Crystal & System & Theory & Remark & Defect-induced Δ(E$_{band}$ − E$_F$) in cation plane 1 [eV] & Defect-induced Δ(E$_{band}$ − E$_F$) in cation plane 2 [eV] & Defect-induced Δ(E$_{band}$ − E$_F$) in cation plane 3 [eV] & Defect-induced Δ(E$_{band}$ − E$_F$) in cation plane 4 [eV] & Defect-induced Δ(E$_{band}$ − E$_F$) in cation plane 5 [eV] & Defect-induced Δ(E$_{band}$ − E$_F$) in cation plane 6 [eV] \\
\hline
a shorted capacitor of wurtzite Al0.67Sc0.33N (0001) between Si-ended CoSi2(111) electrodes & 8 cation planes thick, ordered alloy with zigzag chains of the rarer cation, fluorite-type CoSi2 strained to fit the film, abrupt single-domain model, polarized from bottom to top, with one N vacancy in the outermost layer at the top interface, one per 83 Å², neutral cell, planes counted from the interface that the polarization points away from & r2SCAN+rVV10 & not checked against measurements; an electrode reconstructed & -0.02 & -0.04 & -0.06 & -0.09 & -0.12 & -0.13 \\